crystal & symmetry & case & method & remark & base-10 logarithm of the diffusivity D (m²/s) at 100 °C & base-10 logarithm of the diffusivity D (m²/s) at 400 °C & base-10 logarithm of the diffusivity D (m²/s) at 800 °C & effective activation energy of diffusivity, −k_B d(ln D)/d(1/T), at 400 °C [eV] & base-10 logarithm of the Arrhenius prefactor for diffusion in m²/s at 400 °C \\
\hline
TiAlN2 & I4_1/amd, no. 141 & interstitial Br (Br_i) diffusion, Br on the N site with that N atom displaced, slowest direction, along [001] & r2SCAN+rVV10 + harmonic transition-state theory on rescaled r2SCAN geometries and vibrations & not checked against measurements; the small cell strains the interstitial, raising its energy; the small cell strains the saddle, raising its energy; one saddle of the network is mostly a move of host atoms, with an assumed prefactor; a lower path may have been missed; most of the impurity would be trapped at vacancies, so a measured diffusivity would be lower & -70.0 & -41.7 & -28.6 & 4.69 & -6.6 \\
nickel disilicide & Fm-3m, no. 225 & interstitial H (H_i) diffusion, ignoring quantum-mechanical tunneling & PBEsol + harmonic transition-state theory on rescaled r2SCAN geometries and vibrations & not checked against measurements; most of the impurity would be trapped at vacancies, so a measured diffusivity would be lower; reaching this path from the most stable site may cost more & -10.7 & -8.5 & -7.8 & 0.31 & -6.2 \\
molybdenum mononitride & Pnma, no. 62 & interstitial P (P_i) diffusion, P on the N site with that N atom displaced, slowest direction, along [100] & r2SCAN + harmonic transition-state theory & not checked against measurements; the small cell strains the interstitial, raising its energy; the small cell strains the saddle, raising its energy; one saddle of the network is mostly a move of host atoms, with an assumed prefactor; a lower path may have been missed; most of the impurity would be trapped at vacancies, so a measured diffusivity would be lower; reaching this path from the most stable site may cost more & -58.4 & -35.3 & -24.7 & 3.83 & -6.6 \\
titanium & P6_3/mmc, no. 194 & interstitial N (N_i) diffusion, slowest direction, parallel to [001] & RPBE + harmonic transition-state theory on rescaled r2SCAN geometries and vibrations & the same calculation in r2SCAN missed its lab check on diffusivities & -36.6 & -22.9 & -16.6 & 2.28 & -5.9 \\